DFT results

a bilayer of H-MoSeTe (Se-Mo-Te from the bottom) on H-MoSeTe (Te-Mo-Se from the bottom) in AbA BcB stacking (sites labeled bottom to top, uppercase for anions and lowercase for cations) was studied in optB86b-vdW (remark: not checked against measurements; sensitive to the choice of valence shells), where its interlayer spacing between the facing atomic planes equals 3.077 Å.
Within rev-vdW-DF2, a bilayer of MoSSe (S-Mo-Se from the bottom) on MoSSe (Se-Mo-S from the bottom) in AbA BcB stacking (at +2% biaxial strain, sites lettered from the bottom, anions in capitals) (remark: not checked against measurements; sensitive to the choice of valence shells) is found to have an interlayer spacing between the facing atomic planes of 2.945 Å.
Within rev-vdW-DF2, two-layer GaS in parallel orientation (lower layer AbbA, upper layer BccB) (ε_biaxial = -2%, registry given bottom first, anions in caps) (remark: not checked against measurements) is found to have an interlayer spacing between the facing atomic planes of 3.149 Å, an electrostatic potential step (vacuum above minus below) of -18.7 mV, an interlayer shear mode of rigid layers of 15.5 cm-1, an interlayer breathing mode of rigid layers of 29.9 cm-1 and a mean electrostatic potential at the upper layer's atoms minus the lower's of -18.2 mV.
a bilayer of GaSe-type Ga2SSe (S-Ga-Ga-Se from the bottom) on HfS2 in AbC AbbA stacking (site letters run upward, cations lowercase and anions uppercase, layers constrained to equal in-plane lattice constants) was studied in DFT-LDA (remark: not checked against measurements), where its interlayer spacing between the facing atomic planes equals 2.846 Å, its electrostatic potential step (vacuum above minus below) equals 237.9 mV, its interlayer shear mode of rigid layers equals 18.2 cm-1 and its interlayer breathing mode of rigid layers equals 31.3 cm-1.
a parallel bilayer of MgI2 in AbC AbC stacking (sites lettered from the bottom, anions in capitals) was studied in DFT-LDA (remark: not checked against measurements), where its interlayer spacing between the facing atomic planes equals 3.376 Å, its interlayer shear mode of rigid layers equals 13.7 cm-1 and its interlayer breathing mode of rigid layers equals 26.4 cm-1.
a bilayer of GaSe-type GaInTe2 (Te-Ga-In-Te from the bottom) on GaSe-type GaInTe2 (Te-In-Ga-Te from the bottom) in AbbA BccB stacking (sites labeled bottom to top, uppercase for anions and lowercase for cations) was studied in optB86b-vdW (remark: not checked against measurements; sensitive to the choice of valence shells), where its interlayer spacing between the facing atomic planes equals 3.326 Å.
a bilayer of GaSe-type GaInSe2 (Se-Ga-In-Se from the bottom) on ZrSe2 in AbC AbbA stacking (sites lettered from the bottom, anions in capitals, strained to a common lattice) was studied in optB86b-vdW (remark: not checked against measurements; sensitive to the choice of valence shells), where its interlayer spacing between the facing atomic planes equals 3.022 Å.
CdCl2 on SnSe2 (antiparallel heterobilayer, AbC AcB stacking) (site letters run upward, cations lowercase and anions uppercase, layers constrained to equal in-plane lattice constants) was studied in rev-vdW-DF2 (remark: not checked against measurements; sensitive to the choice of valence shells), where its interlayer spacing between the facing atomic planes equals 3.078 Å.
MgBr2 on ZrSe2 (antiparallel heterobilayer, AbC AcB stacking) (site letters run upward, cations lowercase and anions uppercase, layers constrained to equal in-plane lattice constants) was studied in DFT-LDA (remark: not checked against measurements), where its interlayer spacing between the facing atomic planes equals 3.030 Å, its electrostatic potential step (vacuum above minus below) equals 185.9 mV, its interlayer shear mode of rigid layers equals 16.6 cm-1 and its interlayer breathing mode of rigid layers equals 33.4 cm-1.
a bilayer of ZrSSe (S-Zr-Se from the bottom) in AbC AbC stacking (sites labeled bottom to top, uppercase for anions and lowercase for cations) was studied in optB86b-vdW (remark: not checked against measurements; sensitive to the choice of valence shells), where its interlayer spacing between the facing atomic planes equals 2.956 Å.
PtSSe stacked AbC AcB on a SnS2 layer, its Se side down and S side up (Se-Pt-S) (site letters run upward, cations lowercase and anions uppercase, layers constrained to equal in-plane lattice constants) was studied in r2SCAN+rVV10 (remark: not checked against measurements), where its interlayer spacing between the facing atomic planes equals 3.111 Å, its electrostatic potential step (vacuum above minus below) equals -703.6 mV, its interlayer shear mode of rigid layers equals 16.9 cm-1, its interlayer breathing mode of rigid layers equals 29.3 cm-1 and its electron transfer from the lower layer to the upper equals -1.72 ×10¹² cm⁻².
Within DFT-LDA, double-layer WSSe with AbA BcB stacking order and S-terminated outer surfaces (planes S, W, Se, Se, W, S) (out-of-plane pressure of 8 GPa, stacking labeled bottom to top, anions in uppercase) (remark: not checked against measurements) is found to have an interlayer spacing between the facing atomic planes of 2.647 Å, an electrostatic potential step (vacuum above minus below) of -123.1 mV, an interlayer shear mode of rigid layers of 32.9 cm-1, an interlayer breathing mode of rigid layers of 55.3 cm-1, a splitting of the top two valence bands at K of 182 meV and a mean electrostatic potential at the upper layer's atoms minus the lower's of -116.6 mV.